Relaxed structures from a DFT study of Ti on Ga's site at the As core of the 90° Shockley partial in GaAs (F-43m)

They can include metastable forms and reference structures, such as a clean host or a free molecule. Learned potentials proposed many of the starting structures, and made any amorphous part.

The defect in the dipole's cell (As288Ga287Ti, charge -1, net moment 2 μB), relaxed in r2SCAN:
576
Lattice="19.6274 -19.6999 0.0151 21.968 19.6999 -0.0305 0 0 16.0337" pbc="T T T"
As 20.425 -16.827 0.012
Ga 22.716 -15.996 0.012
As 15.662 -13.549 0.008
As 22.62 -13.539 0.008
Ga 17.985 -12.722 0.011
As 17.962 -10.258 0.008
As 10.979 -10.249 0.021
Ga 20.283 -9.439 0.006
As 20.323 -6.979 0.006
As 27.208 -6.983 -0.002
Ga 22.641 -6.153 0.002
Ga 29.513 -6.185 0.016
Ga 8.596 -6.111 0.017
Ga 15.704 -6.14 0
As 36.243 -3.816 0.007
As 8.505 -3.655 0.018
As 22.766 -3.694 0
As 29.586 -3.729 0.008
Ga 3.812 -2.863 0.016
Ga 18.193 -2.87 -0.001
As 18.534 -0.426 -0.001
Ga 1.11 0.414 0.027
As 35.395 2.784 -0.01
As 21.139 2.868 -0.006
As 14.357 3 -0.01
Ga 16.64 3.748 -0.002
Ga 23.47 3.706 -0.009
Ga 37.714 3.685 -0.019
As 30.584 6.141 0.037
As 16.71 6.183 0.004
As 23.581 6.162 -0.004
Ga 19.004 6.987 -0.003
Ga 25.911 6.98 -0.001
Ga 32.931 6.959 -0.002
As 12.132 9.411 -0.015
As 19.025 9.432 0.002
As 25.946 9.441 -0.003
Ga 14.429 10.206 0.023
Ga 21.321 10.262 -0.006
Ga 28.27 10.271 0.009
As 21.283 12.716 -0.008
As 28.246 12.734 -0.006
Ga 16.694 13.452 -0.001
Ga 23.584 13.544 -0.011
As 23.477 15.999 -0.019
Ga 18.856 16.794 -0.013
As 3.452 -0.413 0.081
Ga 7.91 0.4 0.058
Ga 30.557 3.66 0.059
As 14.406 12.642 0.064
Ga 31.899 -2.975 0.218
Ga 13.887 0.618 0.269
As 32.485 -0.609 0.771
Ga 11.643 0.61 1.302
As 34.783 -0.632 1.822
Ga 12.18 -6.048 1.943
As 12.243 -3.566 1.851
As 28.793 -0.469 1.937
Ga 24.321 0.425 1.931
As 10.967 2.931 1.895
Ga 8.701 7.013 1.944
As 16.963 -16.824 2.008
Ga 19.27 -15.99 2.014
As 19.162 -13.537 2.012
As 26.043 -13.504 1.988
Ga 14.46 -12.754 2.015
Ga 21.469 -12.717 2.009
As 14.462 -10.267 2.008
As 21.437 -10.262 2.007
As 28.306 -10.256 1.987
Ga 30.615 -9.503 1.999
Ga 9.816 -9.384 2.029
Ga 16.797 -9.437 2.014
Ga 23.739 -9.433 2.006
As 30.611 -7.077 2.005
As 16.84 -6.968 2.018
As 23.771 -6.981 2.004
As 9.829 -6.892 2.017
Ga 19.177 -6.155 2.011
Ga 26.077 -6.17 1.998
As 5.026 -3.664 2.028
As 19.306 -3.695 2.016
As 26.173 -3.714 1.994
Ga 35.132 -3.044 2.033
Ga 21.644 -2.86 2
Ga 28.479 -2.924 2.002
Ga 14.686 -2.809 1.978
As 21.967 -0.412 1.986
Ga 17.5 0.409 2.03
Ga 39.284 0.424 1.984
As 4.234 2.873 2
As 17.714 2.866 2.003
As 24.629 2.873 1.987
Ga 34.132 3.549 2.006
Ga 20.017 3.695 2.002
Ga 27.001 3.671 1.992
Ga 6.489 3.755 1.961
Ga 13.209 3.819 1.968
As 20.127 6.15 2.001
As 27.083 6.144 1.999
As 34.093 6.061 1.992
As 13.268 6.238 2
Ga 15.573 6.982 2.008
Ga 22.434 6.986 2
Ga 29.426 6.965 2.044
As 15.581 9.417 2.023
As 22.472 9.444 2.001
As 29.457 9.449 2.017
Ga 17.873 10.231 2.01
Ga 24.786 10.274 2
As 17.838 12.675 2.013
As 24.762 12.735 1.996
Ga 20.119 13.52 1.999
Ga 27.079 13.576 2.002
As 20.013 15.972 1.991
Ga 22.289 16.815 1.985
As 21.97 19.272 1.993
Ga 32.899 -6.301 2.114
Ga 7.347 -2.788 2.064
As 15.21 -0.399 2.059
Ga 4.651 0.426 2.067
As 31.682 2.768 2.109
As 32.873 -3.877 2.234
As 7.034 -0.335 2.203
Ga 31.051 0.366 2.458
As 11.755 -0.36 3.632
Ga 11.193 -2.748 3.913
As 38.113 -0.434 3.942
Ga 27.65 0.403 3.892
Ga 35.737 0.398 3.898
Ga 9.855 3.803 3.923
As 9.844 6.235 3.941
As 20.43 -16.824 4.018
Ga 22.723 -15.995 4.021
As 15.671 -13.547 4.015
As 22.614 -13.544 4.014
Ga 17.993 -12.721 4.015
Ga 24.906 -12.721 4.007
As 10.98 -10.263 4.025
As 17.969 -10.261 4.013
As 24.864 -10.275 4.007
Ga 27.16 -9.475 3.996
Ga 13.303 -9.389 4.004
Ga 20.288 -9.442 4.011
As 20.328 -6.985 4.01
As 27.161 -7.042 4.003
As 13.324 -6.899 3.982
Ga 29.471 -6.328 4.007
Ga 22.642 -6.154 4.006
Ga 15.681 -6.111 4.02
Ga 8.675 -5.996 4.027
As 29.464 -3.914 3.995
As 36.256 -3.788 4.049
As 22.763 -3.699 4.001
As 15.779 -3.644 4.029
As 8.702 -3.489 4.031
Ga 3.787 -2.872 4.021
Ga 18.161 -2.851 4.017
Ga 25.08 -2.874 3.994
As 3.449 -0.418 4.021
As 25.347 -0.421 3.971
Ga 1.132 0.421 4.002
Ga 14.054 0.395 4.046
Ga 20.867 0.418 4.022
As 28.143 2.831 4.018
As 35.412 2.844 3.995
As 14.282 2.869 3.956
As 21.15 2.869 4.002
As 7.571 3 3.99
Ga 16.577 3.681 4
Ga 23.481 3.703 3.993
Ga 37.743 3.693 3.98
As 16.679 6.135 4.01
As 23.593 6.165 3.999
Ga 32.937 6.94 4.004
Ga 12.135 7.018 4.002
Ga 18.98 6.955 4.005
Ga 25.923 6.991 3.998
As 12.128 9.444 4.008
As 19.013 9.406 4.008
As 25.968 9.462 4
Ga 14.44 10.19 4.038
Ga 21.308 10.248 4.005
Ga 28.297 10.314 4.01
As 21.275 12.703 4.003
As 28.306 12.796 4
Ga 16.697 13.468 4.027
Ga 23.574 13.534 3.998
As 23.461 15.987 3.991
Ga 18.864 16.813 3.992
As 18.519 -0.408 4.075
Ga 30.569 3.609 4.112
As 30.591 6.101 4.065
As 14.428 12.616 4.078
Ga 31.679 -3.046 4.231
Ga 8.072 0.612 4.289
As 31.151 -0.644 4.776
Ga 10.31 0.602 5.326
As 28.847 -0.62 5.762
As 34.795 -0.483 5.938
Ga 39.27 0.417 5.946
As 10.938 2.925 5.905
As 16.955 -16.828 6.021
Ga 19.265 -15.998 6.024
As 19.156 -13.542 6.023
As 26.041 -13.502 6.025
Ga 14.503 -12.706 6.019
Ga 21.464 -12.724 6.021
As 21.429 -10.268 6.018
As 28.308 -10.258 6.001
As 14.482 -10.236 6.006
Ga 30.61 -9.481 6.029
Ga 9.817 -9.392 6.028
Ga 16.814 -9.426 6.015
Ga 23.731 -9.443 6.01
As 30.605 -7.052 6.037
As 16.854 -6.966 6.01
As 23.756 -6.994 6.012
As 9.829 -6.9 6.028
Ga 19.188 -6.154 6.013
Ga 26.062 -6.201 6.009
Ga 12.176 -6.052 6.007
As 26.13 -3.755 6.009
As 5.002 -3.691 6.016
As 19.318 -3.699 6.008
As 12.23 -3.564 6.005
Ga 28.43 -3.025 5.983
Ga 21.655 -2.866 6.008
Ga 35.086 -2.947 6.022
Ga 7.309 -2.807 6.014
As 21.985 -0.419 6.015
Ga 24.302 0.437 5.993
As 4.229 2.879 6.014
As 17.691 2.862 6.01
As 24.616 2.883 6.004
Ga 13.229 3.713 5.969
Ga 20.009 3.682 6.003
Ga 26.973 3.7 5.994
Ga 34.235 3.682 6.034
Ga 6.494 3.757 6.019
As 20.121 6.141 6.007
As 34.15 6.149 6.01
As 13.255 6.162 5.99
As 27.074 6.163 6.008
Ga 8.706 7.003 5.962
Ga 15.554 6.954 6.017
Ga 22.431 6.975 6.002
Ga 29.418 6.978 6.04
As 15.576 9.395 6.038
As 22.469 9.433 6.005
As 29.454 9.457 6.018
Ga 17.871 10.212 6.014
Ga 24.782 10.26 6.002
As 17.847 12.655 6.018
As 24.753 12.719 5.999
Ga 20.121 13.525 6.006
Ga 27.065 13.558 5.995
As 20.016 15.981 5.999
Ga 22.295 16.825 5.997
As 21.992 19.285 5.978
Ga 32.904 -6.292 6.09
Ga 14.641 -2.782 6.056
As 6.754 -0.397 6.095
Ga 4.474 0.417 6.058
Ga 17.322 0.417 6.072
As 31.905 2.823 6.136
As 32.873 -3.861 6.165
As 14.929 -0.332 6.197
Ga 32.56 0.437 6.448
As 10.201 -0.385 7.635
Ga 10.817 -2.772 7.912
As 25.498 -0.419 7.935
Ga 27.889 0.42 7.892
Ga 35.927 0.378 7.908
Ga 9.87 3.772 7.925
As 20.427 -16.825 8.031
Ga 22.717 -15.996 8.03
As 15.674 -13.535 8.029
As 22.62 -13.538 8.025
Ga 17.995 -12.713 8.029
Ga 24.902 -12.678 8.017
As 10.979 -10.252 8.037
As 17.967 -10.252 8.025
As 24.877 -10.235 8.016
Ga 13.313 -9.416 8.015
Ga 20.287 -9.435 8.023
Ga 27.182 -9.435 8.005
As 20.325 -6.976 8.023
As 27.203 -6.987 8.016
As 13.355 -6.942 7.99
Ga 22.643 -6.152 8.019
Ga 29.508 -6.196 8.035
Ga 8.597 -6.11 8.032
Ga 15.704 -6.14 8.017
As 36.233 -3.8 8.01
As 8.506 -3.654 8.034
As 15.833 -3.684 8.012
As 22.766 -3.693 8.017
As 29.565 -3.74 8.028
Ga 3.815 -2.861 8.034
Ga 18.193 -2.87 8.017
Ga 25.087 -2.862 8.009
As 18.533 -0.426 8.016
As 38.23 -0.44 7.975
Ga 1.118 0.417 8.046
Ga 20.854 0.418 8
As 35.437 2.819 8.025
As 7.626 2.881 8
As 21.137 2.868 8.01
As 28.178 2.862 7.975
As 14.356 3 8.007
Ga 16.639 3.748 8.016
Ga 23.467 3.707 8.005
Ga 37.748 3.704 8.009
As 30.595 6.113 8.036
As 9.838 6.206 7.961
As 16.709 6.182 8.022
As 23.578 6.163 8.01
Ga 12.136 6.981 7.992
Ga 19.004 6.983 8.014
Ga 25.907 6.981 8.011
Ga 32.936 6.955 8.016
As 12.132 9.411 8.003
As 19.027 9.427 8.019
As 25.945 9.443 8.011
Ga 14.431 10.202 8.041
Ga 21.322 10.261 8.011
Ga 28.267 10.278 8.016
As 21.286 12.715 8.01
As 28.245 12.739 8.006
Ga 16.691 13.46 8.01
Ga 23.587 13.544 8.006
As 23.482 15.998 7.999
Ga 18.853 16.796 8.002
As 3.457 -0.412 8.099
Ga 7.911 0.401 8.075
Ga 30.586 3.622 8.087
As 14.407 12.639 8.083
Ga 31.879 -3.016 8.223
Ga 13.887 0.617 8.287
As 32.437 -0.627 8.718
Ga 11.644 0.61 9.32
As 34.718 -0.617 9.787
As 12.243 -3.565 9.868
As 10.967 2.931 9.911
As 16.972 -16.821 10.035
Ga 19.276 -15.988 10.037
As 19.164 -13.535 10.031
As 26.043 -13.504 10.006
Ga 14.463 -12.75 10.035
Ga 21.47 -12.716 10.028
As 14.464 -10.264 10.027
As 21.438 -10.26 10.024
As 28.305 -10.256 10.005
Ga 30.614 -9.504 10.018
Ga 9.817 -9.381 10.043
Ga 16.798 -9.435 10.032
Ga 23.74 -9.432 10.024
As 30.606 -7.078 10.026
As 16.841 -6.966 10.036
As 23.771 -6.98 10.022
As 9.83 -6.89 10.032
Ga 19.178 -6.154 10.029
Ga 26.077 -6.169 10.017
Ga 12.18 -6.046 9.959
As 5.028 -3.664 10.045
As 19.309 -3.693 10.033
As 26.173 -3.713 10.014
Ga 35.108 -3.036 10.028
Ga 21.647 -2.859 10.019
Ga 28.478 -2.919 10.031
Ga 14.687 -2.808 9.995
As 28.784 -0.462 9.954
As 21.972 -0.411 10.001
Ga 17.501 0.409 10.048
Ga 24.328 0.426 9.951
Ga 39.281 0.426 9.994
As 4.235 2.873 10.019
As 17.714 2.866 10.02
As 24.629 2.875 9.997
Ga 34.139 3.556 10.032
Ga 20.017 3.694 10.019
Ga 26.999 3.677 10.005
Ga 6.489 3.755 9.978
Ga 13.209 3.819 9.985
As 20.128 6.149 10.019
As 27.081 6.149 10.006
As 34.095 6.066 10.014
As 13.268 6.238 10.017
Ga 8.701 7.013 9.962
Ga 15.573 6.982 10.026
Ga 22.435 6.985 10.017
Ga 29.421 6.981 10.03
As 15.581 9.417 10.043
As 22.473 9.443 10.017
As 29.455 9.46 10.017
Ga 17.873 10.231 10.022
Ga 24.787 10.274 10.016
As 17.839 12.674 10.02
As 24.763 12.734 10.013
Ga 20.12 13.519 10.014
Ga 27.08 13.576 10.017
As 20.014 15.971 10.002
Ga 22.29 16.815 9.999
As 21.968 19.272 10.004
Ga 32.895 -6.304 10.13
Ga 7.348 -2.788 10.082
As 15.211 -0.399 10.076
Ga 4.654 0.426 10.086
As 31.685 2.78 10.141
As 32.858 -3.877 10.247
As 7.036 -0.335 10.221
Ga 31.041 0.385 10.441
As 11.755 -0.359 11.65
Ga 11.194 -2.748 11.93
As 38.1 -0.439 11.935
Ga 27.665 0.41 11.931
Ga 9.855 3.803 11.941
As 20.433 -16.825 12.039
Ga 22.725 -15.995 12.04
As 15.665 -13.553 12.034
As 22.614 -13.544 12.032
Ga 17.988 -12.725 12.033
Ga 24.906 -12.72 12.025
As 10.98 -10.254 12.041
As 17.967 -10.264 12.031
As 24.865 -10.273 12.025
Ga 27.16 -9.472 12.014
Ga 13.303 -9.385 12.022
Ga 20.287 -9.443 12.028
As 20.329 -6.985 12.027
As 27.161 -7.039 12.022
As 13.325 -6.895 11.999
Ga 29.47 -6.318 12.029
Ga 22.643 -6.153 12.024
Ga 15.682 -6.109 12.038
Ga 8.675 -5.996 12.044
As 29.467 -3.904 12.022
As 36.253 -3.794 12.038
As 22.767 -3.697 12.02
As 15.78 -3.643 12.047
As 8.702 -3.489 12.049
Ga 3.786 -2.874 12.037
Ga 18.163 -2.85 12.034
Ga 25.084 -2.87 12.017
As 3.447 -0.42 12.036
As 25.357 -0.416 11.988
Ga 1.129 0.42 12.016
Ga 20.872 0.418 12.039
Ga 35.708 0.371 11.958
As 28.135 2.848 12.026
As 35.392 2.826 12.025
As 14.283 2.869 11.973
As 21.152 2.869 12.018
As 7.571 3 12.007
Ga 16.578 3.681 12.017
Ga 23.484 3.702 12.009
Ga 37.726 3.683 12.001
As 16.68 6.135 12.028
As 9.844 6.234 11.958
As 23.595 6.164 12.015
Ga 12.135 7.019 12.019
Ga 18.98 6.956 12.022
Ga 25.925 6.992 12.013
Ga 32.934 6.952 12.022
As 12.128 9.445 12.026
As 19.012 9.408 12.024
As 25.969 9.462 12.015
Ga 21.309 10.248 12.021
Ga 28.298 10.312 12.022
As 21.274 12.703 12.018
As 28.306 12.795 12.015
Ga 16.696 13.466 12.03
Ga 23.574 13.533 12.014
As 23.459 15.987 12.007
Ga 18.859 16.81 11.999
As 18.523 -0.408 12.092
Ga 14.054 0.395 12.063
Ga 30.532 3.698 12.101
As 30.572 6.162 12.052
Ga 14.438 10.197 12.055
As 14.423 12.623 12.097
Ga 31.681 -3.026 12.245
Ga 8.072 0.611 12.307
As 31.251 -0.615 12.713
Ga 10.31 0.602 13.344
As 28.89 -0.596 13.781
As 10.939 2.925 13.922
As 16.946 -16.836 14.036
Ga 19.258 -16.003 14.041
As 19.153 -13.546 14.04
As 26.041 -13.502 14.042
Ga 14.49 -12.711 14.035
Ga 21.462 -12.725 14.038
As 21.429 -10.269 14.035
As 28.308 -10.258 14.018
As 14.479 -10.239 14.022
Ga 30.609 -9.478 14.045
Ga 9.817 -9.388 14.046
Ga 16.811 -9.428 14.032
Ga 23.731 -9.442 14.027
As 16.854 -6.967 14.027
As 23.759 -6.992 14.03
As 9.829 -6.897 14.045
Ga 19.188 -6.154 14.03
Ga 26.065 -6.193 14.028
Ga 12.176 -6.05 14.024
As 5.001 -3.695 14.033
As 19.319 -3.699 14.025
As 26.141 -3.747 14.029
As 12.23 -3.563 14.022
Ga 28.44 -2.99 14.007
Ga 35.125 -2.977 14.036
Ga 21.655 -2.865 14.025
Ga 7.308 -2.808 14.032
As 34.793 -0.564 13.971
As 21.989 -0.419 14.032
Ga 24.309 0.435 14.014
Ga 39.255 0.407 13.956
As 4.23 2.878 14.032
As 17.693 2.862 14.027
As 24.615 2.883 14.021
Ga 13.23 3.714 13.986
Ga 20.011 3.684 14.02
Ga 26.97 3.703 14.012
Ga 34.154 3.663 14.041
Ga 6.495 3.757 14.036
As 20.123 6.142 14.025
As 34.138 6.142 14.026
As 13.255 6.162 14.007
As 27.073 6.166 14.026
Ga 8.706 7.004 13.979
Ga 15.553 6.957 14.033
Ga 22.434 6.974 14.019
As 22.47 9.433 14.023
As 29.452 9.466 14.036
Ga 17.87 10.216 14.028
Ga 24.784 10.259 14.02
As 17.842 12.659 14.029
As 24.752 12.718 14.017
Ga 20.118 13.525 14.021
Ga 27.066 13.553 14.014
As 20.011 15.981 14.011
Ga 22.29 16.824 14.01
As 21.984 19.284 13.988
As 30.605 -7.05 14.053
Ga 32.898 -6.272 14.109
Ga 14.642 -2.781 14.073
As 6.752 -0.399 14.111
Ga 4.471 0.415 14.074
Ga 17.324 0.417 14.088
As 31.773 2.914 14.09
Ga 29.414 6.99 14.059
As 15.574 9.398 14.054
As 32.882 -3.844 14.184
As 14.93 -0.331 14.214
Ti 32.541 0.507 14.519
As 10.2 -0.386 15.653
Ga 10.816 -2.772 15.929
Ga 35.926 0.333 15.918
Ga 27.904 0.413 15.89
Ga 9.87 3.772 15.942
Ga 24.902 -12.677 16.033
As 24.878 -10.234 16.033
Ga 13.312 -9.416 16.031
Ga 27.183 -9.431 16.021
As 13.355 -6.942 16.007
As 15.833 -3.684 16.028
Ga 25.086 -2.857 16.024
As 25.501 -0.417 15.962
As 38.244 -0.444 15.999
Ga 20.855 0.419 16.016
As 7.627 2.881 16.016
As 28.166 2.862 15.996
As 9.838 6.206 15.978
Ga 12.136 6.981 16.008
